Computed values

compound; space group; system; method; remark; calculated bandgap [eV]
TiRhCoZn intermetallic; F-43m, No. 216; -; HSE06; -; 0.00
yttrium scandium arsenide (YScAs); P4/nmm, No. 129; (100) face, 4.1-Å-thick slab; HSE06; -; 0.00
AsBaGe; P-6m2, No. 187; (11-20) face, 18.3-Å-thick slab; HSE06; -; 0.00
O3SiZn ilmenite; -; (11-20) face, 4.8-Å-thick slab; HISS; -; 5.57
copper silver gallium oxide (Cu3AgGa4O8); R-3m, No. 166; -; PBE0+SOC; -; 2.99
SrSeO3; Pnma; (100) surface, 6.2 Å film; HSE06; -; 5.67
FeRhNi2 intermetallic; I4/mmm, No. 139; (100) face, 8.9-Å-thick slab; PBEsol; -; 0.00
Mn3Rh2Pt intermetallic; P-3m1, No. 164; (10-10) face, 3.7-Å-thick slab; HSE06; -; 0.00
H6Na2O6Pt; P-3, No. 147; -; TASK; -; 3.43
Sc6Au5Ag intermetallic; -; (010)-oriented film, parent-cubic {110} orientation, with a thickness of about 7 Å; PBEsol; -; 0.00
CoSn4 intermetallic; I41/acd, No. 142; -; PBEsol; -; 0.00
HfZrAg intermetallic; P4/mmm, No. 123; (110) face, 4.5-Å-thick slab; r2SCAN; -; 0.00
FeRu3Co2Ni2 intermetallic; Fmm2, No. 42; -; HSE06; -; 0.00
3R-MoS2; R3m; -; rev-vdW-DF2; -; 0.85
orthorhombic gersdorffite (AsNiS); -; (100) face, 5.6-Å-thick slab; HSE06; doubtful; 0.24
AlGa3O4; C2; -; HSE06; -; 3.42
Sr4Ag3AuBi4 intermetallic; P-43m, No. 215; -; r2SCAN+rVV10; -; 0.00
hafnium titanium nitride (Hf11TiN16); Pm, No. 6; -; HSE06; -; 1.90
MgV2O6; C2/m; -; evGW@r2SCAN; -; 6.03
ScPt2In intermetallic; Fm-3m, No. 225; (110) face, 4.6-Å-thick slab; HSE06; -; 0.00
Ba2MnO4; I4/mmm; (001) surface, 13.1 Å film; HSE06; "not the ground state; doubtful"; 0.53
Al2Se2S; P1; -; PBE0-1/3; -; 4.05
CaNiIn4 intermetallic; Cmcm, No. 63; -; LDA; -; 0.00
ZrRh5Al4; P4/mmm; (110) surface, 8.4 Å film; HSE06; -; 0.00